Calculated properties

r2SCAN meta-GGA predicts that Zr-site Ir (Ir_Zr) in tetragonal ZrO2 (remark: this charge state isn't settled) has a Bader charge of the Ir atom in charge state +1 of 2.11 e.

r2SCAN meta-GGA predicts that Hf-site Ir (Ir_Hf) in ferroelectric orthorhombic HfO2 (remark: this charge state isn't settled) has a Bader charge of the Ir atom in charge state +1 of 2.04 e.